Computed values

According to r²SCAN, CaNiGe2 [Cmcm, no. 63] (geometry optimized at the r²SCAN level, axis convention c < a < b) has a ballistic conductance per unit area across the (001) plane of 0.655 ×10¹⁵ S/m², a ballistic conductance per unit area across the (100) plane of 0.544 ×10¹⁵ S/m², a ballistic conductance per unit area across the (010) plane of 0.426 ×10¹⁵ S/m², a ballistic conductance per unit area across the (110) plane of 0.545 ×10¹⁵ S/m², a ballistic conductance per unit area across the (101) plane of 0.602 ×10¹⁵ S/m² and a ballistic conductance per unit area across the (011) plane of 0.645 ×10¹⁵ S/m².

At the HSE06 level, ScNiP [Pnma] (r2SCAN structure, axes b < a < c) (remark: its Fermi surface is small, so slight doping could change this greatly; this method found a gap on its coarse mesh, which may be false) shows a ballistic conductance per unit area across the (111) plane of 0.0193 ×10¹⁵ S/m².

According to LAK, B20 rhodium monosilicide (remark: not checked against measurements) has a ballistic conductance per unit area across the (001) plane of 0.0942 ×10¹⁵ S/m², a ballistic conductance per unit area across the (110) plane of 0.0968 ×10¹⁵ S/m², a ballistic conductance per unit area across the (111) plane of 0.0983 ×10¹⁵ S/m² and a ⟨G/A⟩ in the ballistic limit, averaged over all plane normals of 0.0967 ×10¹⁵ S/m².

According to LAK, Ta5N6 [P63/mcm, no. 193] (r2SCAN-relaxed structure) has a ballistic conductance per unit area across the (0001) plane of 0.487 ×10¹⁵ S/m², a ballistic conductance per unit area across the (10-10) plane of 0.363 ×10¹⁵ S/m², a ballistic conductance per unit area across the (11-20) plane of 0.360 ×10¹⁵ S/m² and a ballistic conductance per unit area across the (10-11) plane of 0.400 ×10¹⁵ S/m².

According to HSE06, Cu3Au-type ZrIr3 (r2SCAN-relaxed structure) has a ballistic conductance per unit area across the (001) plane of 0.796 ×10¹⁵ S/m², a ballistic conductance per unit area across the (110) plane of 0.784 ×10¹⁵ S/m² and a ballistic conductance per unit area across the (111) plane of 0.808 ×10¹⁵ S/m².

At the HSE06 level, SrPdGa3 [Cmcm, no. 63] (geometry optimized at the r²SCAN level, axis convention c < a < b) shows a ballistic conductance per unit area across the (111) plane of 0.353 ×10¹⁵ S/m².

At the RPBE level, Li2AgIn [F-43m] (remark: not checked against measurements) shows a ballistic conductance per unit area across the (001) plane of 0.733 ×10¹⁵ S/m², a ballistic conductance per unit area across the (110) plane of 0.712 ×10¹⁵ S/m², a ballistic conductance per unit area across the (111) plane of 0.734 ×10¹⁵ S/m² and a ⟨G/A⟩ in the ballistic limit, averaged over all plane normals of 0.726 ×10¹⁵ S/m².

According to r2SCAN + spin-orbit coupling, RhB [P63/mmc] (r2SCAN structure) has a ballistic conductance per unit area across the (0001) plane of 0.483 ×10¹⁵ S/m², a ballistic conductance per unit area across the (10-10) plane of 0.348 ×10¹⁵ S/m², a ballistic conductance per unit area across the (11-20) plane of 0.355 ×10¹⁵ S/m² and a ballistic conductance per unit area across the (10-11) plane of 0.417 ×10¹⁵ S/m².